hybrid DFT (HSE06) run on La2GaTe (Cmcm) finished: ΘD (elastic) = 238.6 K
DFT (r2SCAN) run on seifertite (SiO2) finished: ΘD (elastic) = 1233 K [lab value: SiO2 (hexagonal, P3121): Debye temperature 602 K (from elastic constants, from elastic data)]
GFN1-xTB (tight binding) run on InGa3N4 (Pmm2) finished: ΘD (elastic) = 394.3 K
DFT (PBEsol) run on Ba3SnO4 (Pmm2) finished: ΘD (elastic) = 272.1 K
DFT (PBEsol) run on ScMo5 (C2/m) finished: ΘD (elastic) = 429.5 K
DFT (LDA) run on Ca2PbO3 (P-3m1) finished: ΘD (elastic) = 453.3 K
hybrid DFT (HSE06) run on BaSrMgLaTe4 (P2/m) finished: ΘD (elastic) = 203.4 K
DFT (PBEsol) run on TiWV2C4 (C2/m) finished: ΘD (elastic) = 810.8 K
SevenNet-0+D3(BJ) (machine-learned potential) run on Ga4BAs2Sb3 (Imm2) finished: ΘD (elastic) = 211.6 K
DFT (PBEsol) run on Y2Co5P2 (P4/mmm) finished: ΘD (elastic) = 476.7 K
DFT (r2SCAN) run on HgCoS2 (R-3m) finished: ΘD (elastic) = 213.8 K
DFT (r2SCAN) run on TaAu3 (P-6m2) finished: ΘD (elastic) = 173.3 K
DFT (r2SCAN) run on MgCd5S4Te2 (P3m1) finished: ΘD (elastic) = 198.6 K
DFT (r2SCAN) run on CuAu-I ordered InGaAs2 finished: ΘD (elastic) = 291.5 K
DFT (r2SCAN) run on BaSrSbI (R3m) finished: ΘD (elastic) = 160.5 K
DFT (PBEsol) run on BaCuGa2 (Cmcm) finished: ΘD (elastic) = 243.8 K
DFT (r2SCAN) run on ScWO4 (Cmmm) finished: ΘD (elastic) = 538.9 K
DFT (r2SCAN) run on hexagonal diamond Si finished: ΘD (elastic) = 657.8 K [lab value: Si (diamond type, Fd-3m): Debye temperature 625 K]
DFT (PBEsol) run on Cd3Zn2Se5 (Imm2) finished: ΘD (elastic) = 212.0 K
hybrid DFT (HSE06) run on YNiAlGa (Cmc21) finished: ΘD (elastic) = 406.8 K
MACE-MPA-0+D3(BJ) (machine-learned potential) run on SrYAuS3 (C2/m) finished: ΘD (elastic) = 273.8 K
AM05+U run on LiZnBN2 (I-4m2) finished: ΘD (elastic) = 453.8 K
WC run on Ca2MgS3 (P-3m1) finished: ΘD (elastic) = 482.9 K
DFT (PBEsol) run on La4Ag5Au (Amm2) finished: ΘD (elastic) = 163.9 K
DFT (PBEsol) run on Pb3CdS4 (R-3m) finished: ΘD (elastic) = 218.0 K
SevenNet-0 (machine-learned potential) run on SrAu2GeS2Se2 (P21212), P21212 order with 54% unlike pairs finished: ΘD (elastic) = 109.8 K
DFT (r2SCAN) run on Ti2WMoC4 (C2/m) finished: ΘD (elastic) = 771.5 K
PET-OMAD-S (machine-learned potential) run on GaB3P2Sb2 (Amm2) finished: ΘD (elastic) = 443.9 K
DFT (r2SCAN) run on Pt10PbGe (Pmmm) finished: ΘD (elastic) = 193.8 K
vdW-DF-cx run on Hf2O (P-3m1) finished: ΘD (elastic) = 374.7 K
DFT (PBEsol) run on Rb3NaAu2Sb2 (Pm), on the lattice of K3NaAu2Sb2 finished: ΘD (elastic) = 131.5 K
DFT (PBEsol) run on VCu (P4/mmm) finished: ΘD (elastic) = 359.6 K